Computed values

crystal, space group, system, functional, remark, magnetic moment [μB per atom]
Sr2MnZnO2Se2, P3m1, -, DFT (r2SCAN), -, 0.62
ReWTe4, "P-6m2, No. 187", "SL with (m, n) = (1, 1)", r²SCAN+rVV10, -, 0.16
MnMoCo2Ni4, "P4/mmm, No. 123", "SL with (m, n) = (1, 1)", SCAN+rVV10, -, 0.92
HfFeIr2Co2Al2, P-4m2, -, r²SCAN-L, -, 0.75
MnVFeSi, "F-43m, No. 216", "SL with (m, n) = (1, 1)", DFT (r2SCAN), not the ground state; doubtful, 1.06
MgNbCo2, Fm-3m, -, DFT-PBEsol, -, 0.25
Cr6CoRh, "P-4m2, No. 115", "SL with (m, n) = (2, 2)", MS0, doubtful: the cell isn't fully relaxed, 0.67
Cs2MoI3Br3, "P3m1, No. 156", "SL with (m, n) = (1, 1)", DFT (r2SCAN), -, 0.22
WPt2Co, "Ama2, No. 40", -, optPBE-vdW, -, 0.17
CuNi, "P-3m1, No. 164", "SL with (m, n) = (2, 2)", vdW-DF, -, 0.19
HfTiCu3, "P4mm, No. 99", "SL with (m, n) = (1, 1)", vdW-DF2, -, 0.03
ErIrSi3, I4mm, -, DFT (r2SCAN), -, 0.52
CoCu2, Cmcm, -, HISS, -, 0.65
Cr4AsP, "P4/mmm, No. 123", "SL with (m, n) = (1, 1)", DFT (LDA), not the ground state, 0.94
LaMn2, Fd-3m, -, DFT (LDA), not the ground state, 1.01
Mn2SSe2, -, "ultrathin sheet, bilayer, 0° twist, Se atop Se", hybrid DFT (HSE06), -, 1.60
LaGdTa2O8, P-1, 2 + 2 superlattice, DFT (r2SCAN), -, 0.58
Cs2NiRhS4, "P2/m, No. 10", "SL with (m, n) = (1, 1)", hybrid DFT (HSE06), -, 0.12
SrIrO3, "Cmcm, No. 63", -, OFR2, -, 0.11
Hf2MnNi2, "Immm, No. 71", -, DFT-PBEsol, -, 0.46
V2SiGeO4, "R-3m, No. 166", "SL with (m, n) = (2, 2)", DFT (r2SCAN), -, 0.52
CsTbS2, "R-3m, No. 166", -, PBEsol+SOC, -, 1.48
TaCo2, "Fd-3m, No. 227", -, DFT (r2SCAN), -, 1.04
Ni4CuAu, "P-3m1, No. 164", "SL with (m, n) = (1, 1)", OFR2, -, 0.38